With rev-vdW-DF2, we obtain for the reaction Ir(EtCp)(cod)* + O* → Ir(EtCp)* + cyclo[CH(O)CH2CH2CHCHCH2CH2CH]* on Ir(100) (cod: 1,5-cyclooctadiene) (remark: this method missed its lab check; the path may rise further; only an estimate, as no saddle converged) an activation barrier from reactants adsorbed at infinite separation of 0.74 eV.